At the r2SCAN with HSE06 band edges level, a Ge atom occupying a Mg lattice site (Ge_Mg) in ordered Mg₀.₂₅Zn₀.₇₅Se (#215) (ordered alloy, elemental reference states for all atomic chemical potentials) (remark: not checked against measurements) shows a formation energy with Fermi level in mid gap of 3.41 eV and a most stable charge with Fermi level in mid gap of 1 e.
At the r2SCAN with HSE06 band edges level, a N interstitial defect (Nᵢ) in zircon-type ZrSiO₄ (chemical potentials referenced to the elemental phases) (remark: a lower state may be missing; not checked against measurements) shows a formation energy with Fermi level in mid gap of 5.11 eV and a most stable charge with Fermi level in mid gap of -1 e.
According to rev-vdW-DF2 with HSE06 band edges, S on O's site in PbZrO3 (Pbam) (on the 4f site with 2 Zr neighbours at a mean 2.05 Å, with the pure elements as reservoirs) (remark: a lower state may be missing; not checked against measurements) has a formation energy with Fermi level in mid gap of 3.18 eV and a most stable charge with Fermi level in mid gap of 0.00 e.
At the DFT-HSE06 level, a Pb atom occupying a Be lattice site (Pb_Be) in wurtzite beryllium oxide (chemical potentials referenced to the elemental phases) (remark: not checked against measurements) shows a formation energy with Fermi level in mid gap of 10.43 eV, a most stable charge with Fermi level in mid gap of 0.00 e, a formation energy with Fermi level at valence band top (charge +2) of 3.89 eV, a formation energy with Fermi level at valence band top (charge +1) of 6.77 eV, a formation energy with Fermi level at valence band top (charge 0) of 10.43 eV and a formation energy with Fermi level at valence band top (charge -1) of 18.32 eV.
According to r2SCAN+rVV10 with HSE06 band edges, a Co atom occupying a Cd lattice site (Co_Cd) in ordered Mg₀.₇₅Cd₀.₂₅Te (#215) (ordered alloy, elemental reference states for all atomic chemical potentials) (remark: not checked against measurements) has a formation energy with Fermi level in mid gap of 1.35 eV and a most stable charge with Fermi level in mid gap of 0.00 e.
According to DFT-HSE06, a Cd atom occupying a Dy lattice site (Cd_Dy) in dysprosium oxide (#206) (Wyckoff 8a site with 6 O neighbours, mean distance 2.28 Å, chemical potentials set to the elemental phases) (remark: the guest's 4f shell is frozen; not checked against measurements) has a formation energy with Fermi level in mid gap of 6.74 eV, a most stable charge with Fermi level in mid gap of -1 e and a formation energy with Fermi level at valence band top (charge -1) of 9.47 eV.
At the DFT-HSE06 level, Br on S's site in zinc-blende CdS (F-43m) (with the pure elements as reservoirs) (remark: not checked against measurements) shows a formation energy with Fermi level in mid gap of -0.48 eV, a most stable charge with Fermi level in mid gap of 1 e and a formation energy with Fermi level at valence band top (charge +1) of -1.53 eV.
According to rev-vdW-DF2 with HSE06 band edges, Ca on Cd's site in wurtzite CdSe (P63mc) (with the pure elements as reservoirs) (remark: not checked against measurements) has a formation energy with Fermi level in mid gap of -2.20 eV and a most stable charge with Fermi level in mid gap of 0.00 e.